DFT results

- bare RuAl(110), surface Ru atom (bonded to 6 Al and 4 Ru, and to 2 C and Ru of the adsorbate; 0.3 Å above the adsorbate-free surface's top heavy atom) beside reacted RuCp2 (split into C10H9Ru (on Al and Ru) and H (on Ru)), coverage 1.00 per nm²: RPBE ΔSCF on r2SCAN+rVV10 geometries (remark: its lab check passed, but had no case like this; its calibration, in a metal, may not carry over; other products may be lower) core-level Ru 3d5/2 binding energy (from the Fermi level, calibrated to one measured line) 279.14 eV
- bare Ru(0001), surface Ru atom (bonded to 9 Ru, and to C and Al of the adsorbate; 0.1 Å above the adsorbate-free surface's top heavy atom; one of 2 alike) beside the adsorbed product of the step AlMe3 → AlMe2* + Me*, coverage 0.99 per nm²: PBEsol ΔSCF on r2SCAN+rVV10 geometries (remark: its lab check passed, but had no case like this; the product may have lower forms) core-level Ru 3d5/2 binding energy (from the Fermi level, calibrated to one measured line) 279.74 eV, core-level Ru 3d5/2 binding-energy shift (relative to the substrate's own line) -0.25 eV